- Li₃N (space group Pm3̄m), temperature: 600, bands: hse06, doping: 21: Boltzmann transport at a constant relaxation time (r²SCAN's bands fitted to HSE06's, with spin-orbit coupling) peak power factor with holes at 600 K for 10 fs 41.6 μW/(cm K²), peak power factor with holes at 600 K for 10 fs along the best axis 41.6 μW/(cm K²), ratio of the best axis's peak power factor with holes at 600 K to the worst axis's at that doping 1.0